{"formula": "wurtzite AlN", "sg": "P63mc", "case": "Zn on Al's site next to interstitial H, in its lowest form at each charge", "xc": "DD-r²SCAN", "remark": "the pair may not be bound; not checked against measurements", "lowest principal value of the elastic dipole (positive if it expands the crystal) (charge -2, Fermi level at the valence band top) [eV]": 2.4, "middle principal value of the elastic dipole (positive if it expands the crystal) (charge -2, Fermi level at the valence band top) [eV]": 17.1, "highest principal value of the elastic dipole (positive if it expands the crystal) (charge -2, Fermi level at the valence band top) [eV]": 17.5}
{"formula": "rutile GeO2", "sg": "#136", "case": "oxygen divacancy (VO–VO), in its lowest form at each charge", "xc": "DD-r²SCAN", "remark": "the supercell may bias an open shell's anisotropy; not checked against measurements", "lowest principal value of the elastic dipole (positive if it expands the crystal) (charge +1, Fermi level at the valence band top) [eV]": -8.1, "middle principal value of the elastic dipole (positive if it expands the crystal) (charge +1, Fermi level at the valence band top) [eV]": 8.6, "highest principal value of the elastic dipole (positive if it expands the crystal) (charge +1, Fermi level at the valence band top) [eV]": 12.2}
{"formula": "InGaZnO4", "sg": "P2/m", "case": "Zn on Ga's site next to a vacancy of O, with its cations ordered, in its lowest form at each charge", "xc": "DD-r²SCAN", "remark": "not checked against measurements", "lowest principal value of the elastic dipole (positive if it expands the crystal) (charge -1, Fermi level at the valence band top) [eV]": -6.0, "middle principal value of the elastic dipole (positive if it expands the crystal) (charge -1, Fermi level at the valence band top) [eV]": -4.4, "highest principal value of the elastic dipole (positive if it expands the crystal) (charge -1, Fermi level at the valence band top) [eV]": -2.3}
{"formula": "c-In2O3", "case": "Hg-for-In substitution (HgIn), in its lowest form at each charge", "xc": "DD-r²SCAN", "remark": "not checked against measurements", "lowest principal value of the elastic dipole (positive if it expands the crystal) (charge -1, Fermi level at the valence band top) [eV]": 6.6, "middle principal value of the elastic dipole (positive if it expands the crystal) (charge -1, Fermi level at the valence band top) [eV]": 8.4, "highest principal value of the elastic dipole (positive if it expands the crystal) (charge -1, Fermi level at the valence band top) [eV]": 8.5}
{"formula": "alpha-Al2O3", "case": "H–O defect pair (H_i–O_i), in its lowest form at each charge", "xc": "r²SCAN", "remark": "not checked against measurements", "lowest principal value of the elastic dipole (positive if it expands the crystal) (charge +1, Fermi level at the valence band top) [eV]": 10.9, "middle principal value of the elastic dipole (positive if it expands the crystal) (charge +1, Fermi level at the valence band top) [eV]": 17.5, "highest principal value of the elastic dipole (positive if it expands the crystal) (charge +1, Fermi level at the valence band top) [eV]": 25.1}
{"formula": "diamond cubic Si", "sg": "Fd-3m", "case": "interstitial C next to interstitial H, in its lowest form at each charge", "xc": "DD-r²SCAN", "lowest principal value of the elastic dipole (positive if it expands the crystal) (charge -1, Fermi level at the valence band top) [eV]": -5.6, "middle principal value of the elastic dipole (positive if it expands the crystal) (charge -1, Fermi level at the valence band top) [eV]": 3.0, "highest principal value of the elastic dipole (positive if it expands the crystal) (charge -1, Fermi level at the valence band top) [eV]": 14.4}
{"formula": "monoclinic HfO2", "case": "N–Si defect pair (NO–SiHf), in its lowest form at each charge", "xc": "HSE", "remark": "not checked against measurements", "lowest principal value of the elastic dipole (positive if it expands the crystal) (charge +3, Fermi level at the valence band top) [eV]": -7.4, "middle principal value of the elastic dipole (positive if it expands the crystal) (charge +3, Fermi level at the valence band top) [eV]": 0.9, "highest principal value of the elastic dipole (positive if it expands the crystal) (charge +3, Fermi level at the valence band top) [eV]": 2.4}
{"formula": "β-Si3N4", "sg": "#176", "case": "C–O defect pair (CN–ON), in its lowest form at each charge", "xc": "DD-r²SCAN", "remark": "not checked against measurements", "lowest principal value of the elastic dipole (positive if it expands the crystal) (charge 0) [eV]": -2.0, "middle principal value of the elastic dipole (positive if it expands the crystal) (charge 0) [eV]": 5.8, "highest principal value of the elastic dipole (positive if it expands the crystal) (charge 0) [eV]": 6.4}
{"formula": "wurtzite GaN", "case": "P–N defect pair (P_N–N_i), in its lowest form at each charge", "xc": "HSE", "remark": "not checked against measurements", "lowest principal value of the elastic dipole (positive if it expands the crystal) (charge 0) [eV]": 22.3, "middle principal value of the elastic dipole (positive if it expands the crystal) (charge 0) [eV]": 25.8, "highest principal value of the elastic dipole (positive if it expands the crystal) (charge 0) [eV]": 33.0}
{"formula": "monoclinic Ga2O3", "case": "F–H defect pair (F_O–H_i), in its lowest form at each charge", "xc": "HSE", "remark": "not checked against measurements", "lowest principal value of the elastic dipole (positive if it expands the crystal) (charge 0) [eV]": 3.2, "middle principal value of the elastic dipole (positive if it expands the crystal) (charge 0) [eV]": 8.0, "highest principal value of the elastic dipole (positive if it expands the crystal) (charge 0) [eV]": 12.9}
{"formula": "cassiterite (SnO2)", "case": "N–N defect pair (NO–NO), in its lowest form at each charge", "xc": "HSE", "remark": "the supercell may bias an open shell's anisotropy; not checked against measurements", "lowest principal value of the elastic dipole (positive if it expands the crystal) (charge 0) [eV]": 4.8, "middle principal value of the elastic dipole (positive if it expands the crystal) (charge 0) [eV]": 8.2, "highest principal value of the elastic dipole (positive if it expands the crystal) (charge 0) [eV]": 10.3}
{"formula": "monoclinic ZrO2", "case": "F–vacancy defect pair (FO–VZr), in its lowest form at each charge", "xc": "DD-r²SCAN", "remark": "not checked against measurements", "lowest principal value of the elastic dipole (positive if it expands the crystal) (charge -3, Fermi level at the valence band top) [eV]": 3.9, "middle principal value of the elastic dipole (positive if it expands the crystal) (charge -3, Fermi level at the valence band top) [eV]": 4.8, "highest principal value of the elastic dipole (positive if it expands the crystal) (charge -3, Fermi level at the valence band top) [eV]": 17.5}
{"formula": "4H-SiC", "sg": "P63mc", "case": "N on C's site next to a vacancy of C, in its lowest form at each charge", "xc": "DD-r²SCAN", "remark": "not checked against measurements", "lowest principal value of the elastic dipole (positive if it expands the crystal) (charge -1, Fermi level at the valence band top) [eV]": -26.8, "middle principal value of the elastic dipole (positive if it expands the crystal) (charge -1, Fermi level at the valence band top) [eV]": 2.4, "highest principal value of the elastic dipole (positive if it expands the crystal) (charge -1, Fermi level at the valence band top) [eV]": 17.8}
{"formula": "wurtzite ZnO", "sg": "P63mc", "case": "interstitial Be, in the lowest form on its migration path", "xc": "GGA-PBEsol", "remark": "not checked against measurements", "lowest principal value of the elastic dipole (positive if it expands the crystal) (charge +2, Fermi level at the valence band top) [eV]": 11.1, "middle principal value of the elastic dipole (positive if it expands the crystal) (charge +2, Fermi level at the valence band top) [eV]": 11.1, "highest principal value of the elastic dipole (positive if it expands the crystal) (charge +2, Fermi level at the valence band top) [eV]": 13.4}
{"formula": "zinc-blende SiGe", "case": "Zr interstitial (Zr_i), an ordered alloy, in the lowest form on its migration path", "xc": "r²SCAN", "remark": "a doubtful electronic state; not checked against measurements", "lowest principal value of the elastic dipole (positive if it expands the crystal) (charge 0) [eV]": 8.1, "middle principal value of the elastic dipole (positive if it expands the crystal) (charge 0) [eV]": 9.3, "highest principal value of the elastic dipole (positive if it expands the crystal) (charge 0) [eV]": 9.3}
{"formula": "ZrSiO4", "sg": "#141", "case": "vacant O site (VO), in its lowest form at each charge", "xc": "HSE", "remark": "the supercell may bias an open shell's anisotropy; not checked against measurements", "lowest principal value of the elastic dipole (positive if it expands the crystal) (charge -1, Fermi level at the valence band top) [eV]": -4.6, "middle principal value of the elastic dipole (positive if it expands the crystal) (charge -1, Fermi level at the valence band top) [eV]": 1.9, "highest principal value of the elastic dipole (positive if it expands the crystal) (charge -1, Fermi level at the valence band top) [eV]": 3.5}
{"formula": "zinc-blende GaAs", "sg": "F-43m", "case": "B on Ga's site next to a vacancy of As, in its lowest form at each charge", "xc": "DD-r²SCAN", "lowest principal value of the elastic dipole (positive if it expands the crystal) (charge +3, Fermi level at the valence band top) [eV]": 1.3, "middle principal value of the elastic dipole (positive if it expands the crystal) (charge +3, Fermi level at the valence band top) [eV]": 1.3, "highest principal value of the elastic dipole (positive if it expands the crystal) (charge +3, Fermi level at the valence band top) [eV]": 8.2}
{"formula": "face-centered cubic Al", "case": "Ru–vacancy pair (RuAl–VAl), in the lowest form on its migration path", "xc": "RPBE", "remark": "a rival form or path lies close; the same calculation in PBEsol missed its lab check", "lowest principal value of the elastic dipole (positive if it expands the crystal) [eV]": -7.6, "middle principal value of the elastic dipole (positive if it expands the crystal) [eV]": -7.6, "highest principal value of the elastic dipole (positive if it expands the crystal) [eV]": -6.5}
{"formula": "C", "sg": "#227", "case": "In at a substitutional site (InC), in its lowest form at each charge", "xc": "HSE", "lowest principal value of the elastic dipole (positive if it expands the crystal) (charge +1, Fermi level at the valence band top) [eV]": 42.1, "middle principal value of the elastic dipole (positive if it expands the crystal) (charge +1, Fermi level at the valence band top) [eV]": 42.1, "highest principal value of the elastic dipole (positive if it expands the crystal) (charge +1, Fermi level at the valence band top) [eV]": 54.1}
{"formula": "hafnon (HfSiO4)", "case": "vacant Si site (VSi), in its lowest form at each charge", "xc": "r²SCAN", "remark": "a doubtful state; not checked against measurements", "lowest principal value of the elastic dipole (positive if it expands the crystal) (charge -4, Fermi level at the valence band top) [eV]": 6.0, "middle principal value of the elastic dipole (positive if it expands the crystal) (charge -4, Fermi level at the valence band top) [eV]": 7.0, "highest principal value of the elastic dipole (positive if it expands the crystal) (charge -4, Fermi level at the valence band top) [eV]": 21.0}
{"formula": "A-type La2O3", "case": "N-for-O substitution (NO), in its lowest form at each charge", "xc": "HSE", "remark": "the supercell may bias an open shell's anisotropy; not checked against measurements", "lowest principal value of the elastic dipole (positive if it expands the crystal) (charge 0) [eV]": 2.1, "middle principal value of the elastic dipole (positive if it expands the crystal) (charge 0) [eV]": 2.9, "highest principal value of the elastic dipole (positive if it expands the crystal) (charge 0) [eV]": 2.9}
{"formula": "diamond-cubic Ge", "sg": "#227", "case": "N–O defect pair (N_Ge–O_i), in its lowest form at each charge", "xc": "r²SCAN", "lowest principal value of the elastic dipole (positive if it expands the crystal) (charge +1, Fermi level at the valence band top) [eV]": -9.0, "middle principal value of the elastic dipole (positive if it expands the crystal) (charge +1, Fermi level at the valence band top) [eV]": -7.7, "highest principal value of the elastic dipole (positive if it expands the crystal) (charge +1, Fermi level at the valence band top) [eV]": 1.4}
{"formula": "α-quartz SiO2", "sg": "P3221", "case": "Al on Si's site next to a vacancy of O, in its lowest form at each charge", "xc": "HSE", "remark": "not checked against measurements", "lowest principal value of the elastic dipole (positive if it expands the crystal) (charge +1, Fermi level at the valence band top) [eV]": -3.7, "middle principal value of the elastic dipole (positive if it expands the crystal) (charge +1, Fermi level at the valence band top) [eV]": 2.2, "highest principal value of the elastic dipole (positive if it expands the crystal) (charge +1, Fermi level at the valence band top) [eV]": 5.2}
{"formula": "HfZrO4", "sg": "Pc", "case": "W on Hf's site next to a vacancy of Hf, an ordered alloy, in its lowest form at each charge", "xc": "r²SCAN", "remark": "not checked against measurements", "lowest principal value of the elastic dipole (positive if it expands the crystal) (charge -2, Fermi level at the valence band top) [eV]": 0.4, "middle principal value of the elastic dipole (positive if it expands the crystal) (charge -2, Fermi level at the valence band top) [eV]": 6.7, "highest principal value of the elastic dipole (positive if it expands the crystal) (charge -2, Fermi level at the valence band top) [eV]": 8.0}
{"formula": "CuAu-I ordered GaInAs2", "sg": "#115", "case": "Si–H defect pair (Si_In–H_i), an ordered alloy, in its lowest form at each charge", "xc": "r²SCAN", "remark": "not checked against measurements", "lowest principal value of the elastic dipole (positive if it expands the crystal) (charge 0) [eV]": -5.0, "middle principal value of the elastic dipole (positive if it expands the crystal) (charge 0) [eV]": -5.0, "highest principal value of the elastic dipole (positive if it expands the crystal) (charge 0) [eV]": -4.2}
{"formula": "bcc Nb", "case": "Ag–vacancy pair (AgNb–VNb), in the lowest form on its migration path", "xc": "GGA-PBEsol", "remark": "a rival form or path lies close; this method missed its lab check", "lowest principal value of the elastic dipole (positive if it expands the crystal) [eV]": -10.6, "middle principal value of the elastic dipole (positive if it expands the crystal) [eV]": -10.6, "highest principal value of the elastic dipole (positive if it expands the crystal) [eV]": -8.0}
{"formula": "C-type Sc2O3", "case": "vacancy–H defect pair (Va_Sc–H_i), in its lowest form at each charge", "xc": "HSE", "remark": "the pair may not be bound; not checked against measurements", "lowest principal value of the elastic dipole (positive if it expands the crystal) (charge -4, Fermi level at the valence band top) [eV]": 16.7, "middle principal value of the elastic dipole (positive if it expands the crystal) (charge -4, Fermi level at the valence band top) [eV]": 16.7, "highest principal value of the elastic dipole (positive if it expands the crystal) (charge -4, Fermi level at the valence band top) [eV]": 23.3}
{"formula": "khatyrkite (Al2Cu)", "case": "Ru-for-Cu substitution (RuCu)", "xc": "GGA-PBEsol", "remark": "not checked against measurements", "lowest principal value of the elastic dipole (positive if it expands the crystal) [eV]": 1.8, "middle principal value of the elastic dipole (positive if it expands the crystal) [eV]": 2.4, "highest principal value of the elastic dipole (positive if it expands the crystal) [eV]": 2.4}